First-principles data

DFT-r2SCAN gives the IrAsTe (1 0 0) surface (space group Pmn21, No. 31) (9.8 Å film) a mean distance to the nearest neighbour of 2.461 Å, a distance between the film's outermost nuclei of 8.314 Å and a shortest distance between two atoms of 2.352 Å. DFT-PBEsol predicts that a (110) film of La3PdZn (about 10 Å thick (on the ordered crystal's own axes), with Nd for the outermost La) has a mean distance to the nearest neighbour of 2.846 Å, a height between the outermost atoms of 8.775 Å and a distance from a replaced site to the nearest atom of the rest of the film of 2.964 Å. DFT-r2SCAN gives the LaIr2GeSi (1 0 0) surface (space group I4mm, No. 107) (12.4 Å film) a mean distance to the nearest neighbour of 2.507 Å, a distance between the film's outermost nuclei of 11.06 Å and a shortest distance between two atoms of 2.270 Å. DFT-r2SCAN predicts that a (1 0 0)-oriented surface of tungsten germanide (WGe2) (space group Pnma, No. 62) (12.7 Å film) has a mean distance to the nearest neighbour of 2.586 Å, a distance between the film's outermost nuclei of 11.70 Å and a shortest distance between two atoms of 2.530 Å. r2SCAN+D3(BJ) gives a nanosheet of SbSe2 (space group P-3m1, No. 164) (5 layers) a mean distance to the nearest neighbour of 2.771 Å, a height between the outermost atoms of 28.18 Å and a mean spacing of the layers of 6.216 Å. DFT-r2SCAN gives the (010) surface of Y2IrSi (space group Amm2) (8.3 Å film) a mean distance to the nearest neighbour of 2.635 Å, a distance between the film's outermost nuclei of 6.202 Å and a shortest distance between two atoms of 2.305 Å. DFT-r2SCAN predicts that the intermetallic WCr (1 1 0) surface (space group Pm-3m, No. 221) (10.6 Å film) has a mean distance to the nearest neighbour of 2.549 Å, a distance between the film's outermost nuclei of 8.413 Å and a shortest distance between two atoms of 2.509 Å. DFT-PBEsol predicts that a slab cut parallel to the (101) plane of scandium zirconium selenide (ScZrSe) (about 10 Å thick (on the ordered crystal's own axes), with Ge for the outermost Sc) has a mean distance to the nearest neighbour of 2.612 Å, a height between the outermost atoms of 10.21 Å and a distance from a replaced site to the nearest atom of the rest of the film of 2.560 Å. DFT-PBEsol gives a slab cut parallel to the (110) plane of intermetallic Y3ZnGa2 (about 10 Å thick, with Sn for the outermost Ga) a mean distance to the nearest neighbour of 2.999 Å, a height between the outermost atoms of 8.221 Å and a distance from a replaced site to the nearest atom of the rest of the film of 3.023 Å. DFT-PBEsol gives a slab cut parallel to the (010) plane of intermetallic Nb3Mo2Ru (about 14 Å thick ({110} on the underlying cubic axes), with Pt for the outermost Ru) a mean distance to the nearest neighbour of 2.704 Å, a height between the outermost atoms of 11.16 Å and a distance from a replaced site to the nearest atom of the rest of the film of 2.689 Å. DFT-r2SCAN gives the (10-10) surface of La3NiSn (space group P63/mmc) (12.8 Å film) a mean distance to the nearest neighbour of 2.874 Å, a distance between the film's outermost nuclei of 10.98 Å and a shortest distance between two atoms of 2.528 Å. DFT-PBEsol predicts that the intermetallic TiW2AgAl5 (0 1 0) surface (space group Fmm2, No. 42) (6.7 Å film) has a mean distance to the nearest neighbour of 2.644 Å, a distance between the film's outermost nuclei of 4.806 Å and a shortest distance between two atoms of 2.561 Å. DFT-PBEsol gives a (10-10) film of BaSr (about 11 Å thick, with Eu for the outermost Ba) a mean distance to the nearest neighbour of 4.055 Å, a height between the outermost atoms of 8.247 Å and a distance from a replaced site to the nearest atom of the rest of the film of 3.959 Å. DFT-PBEsol gives the intermetallic TaMnRuGa (1 1 0) surface (space group F-43m, No. 216) (4.3 Å film) a mean distance to the nearest neighbour of 2.481 Å, a distance between the film's outermost nuclei of 2.630 Å and a shortest distance between two atoms of 2.437 Å. DFT-r2SCAN gives the intermetallic Au2Zn2In (1 0 0) surface (space group I4/mmm, No. 139) (9.2 Å film) a mean distance to the nearest neighbour of 2.653 Å, a distance between the film's outermost nuclei of 7.359 Å and a shortest distance between two atoms of 2.559 Å. DFT-r2SCAN predicts that the Ag2SiTe3 (0 1 0) surface (space group Imm2, No. 44) (12.9 Å film) has a mean distance to the nearest neighbour of 2.589 Å, a distance between the film's outermost nuclei of 10.93 Å and a shortest distance between two atoms of 2.458 Å. DFT-r2SCAN predicts that the intermetallic ZrRuRhGa (1 1 0) surface (space group F-43m, No. 216) (11.0 Å film) has a mean distance to the nearest neighbour of 2.654 Å, a distance between the film's outermost nuclei of 8.990 Å and a shortest distance between two atoms of 2.580 Å. DFT-r2SCAN gives the intermetallic Mn2NiAl3 (1 1 0) surface (space group P4/mmm, No. 123) (3.9 Å film) a mean distance to the nearest neighbour of 2.534 Å, a distance between the film's outermost nuclei of 2.187 Å and a shortest distance between two atoms of 2.381 Å. DFT-r2SCAN gives the (110) surface of MgPtCuIn (space group F-43m) (4.5 Å film) a mean distance to the nearest neighbour of 2.632 Å, a distance between the film's outermost nuclei of 2.774 Å and a shortest distance between two atoms of 2.588 Å. DFT-r2SCAN predicts that the intermetallic TiV5 (1 1 0) surface (space group C2/m, No. 12) (14.5 Å film) has a mean distance to the nearest neighbour of 2.444 Å, a distance between the film's outermost nuclei of 12.95 Å and a shortest distance between two atoms of 2.322 Å. DFT-PBEsol gives the (100) surface of SrLaGe4 (space group I-4m2) (9.0 Å film) a mean distance to the nearest neighbour of 2.668 Å, a distance between the film's outermost nuclei of 7.573 Å and a shortest distance between two atoms of 2.458 Å. DFT-r2SCAN predicts that the intermetallic Ca5Mg4Y (1 0 1) surface (space group P4/mmm, No. 123) (11.4 Å film) has a mean distance to the nearest neighbour of 3.434 Å, a distance between the film's outermost nuclei of 10.50 Å and a shortest distance between two atoms of 3.302 Å. DFT-r2SCAN predicts that the intermetallic V8Ir (1 0 0) surface (space group I4/mmm, No. 139) (13.3 Å film) has a mean distance to the nearest neighbour of 2.506 Å, a distance between the film's outermost nuclei of 11.94 Å and a shortest distance between two atoms of 2.368 Å. DFT-r2SCAN gives the intermetallic Mg3Zn2Sn (1 1 0) surface (space group P4/mmm, No. 123) (7.0 Å film) a mean distance to the nearest neighbour of 2.889 Å, a distance between the film's outermost nuclei of 5.017 Å and a shortest distance between two atoms of 2.758 Å.